[r²SCAN ΔSCF on r²SCAN+rVV10 geometries] amorphous SiO2 with 4.1 OH per nm², C atom (in C7H11NZr; bonded to H, 2 C and Zr; one of 5 alike) of the adsorbed product of the step O-H* + O-Zr(C5H5)(NMe2)2* → (O)2Zr(C5H5)(NMe2)* + HNMe2 (earlier: ZrCp(NMe2)3 binds at O-H and loses NMe2 as HNMe2), coverage 0.69 per nm² (remark: its lab check passed, but had no case like this; one small patch, and a learned potential made the glass; the surface is metastable, as it has a lower form; the product may have lower forms): C 1s binding energy (referenced to the vacuum level of the adsorbate-free surface, calibrated to one measured line) = 290.65 eV